We ran r2SCAN+rVV10 on the (101) surface plane of Cs₂HgO₂ in I4/mmm (terminated by Cs over O) and found that its specific surface energy is 0.35 J/m^2.

When the (101) surface plane of NbRu in P4/mmm (terminated by NbRu over NbRu) is calculated with r2SCAN meta-GGA, the outward relaxation of surface Ru atoms relative to the slab center is -0.22 Å and the outward relaxation of surface Nb atoms relative to the slab center is 0.05 Å.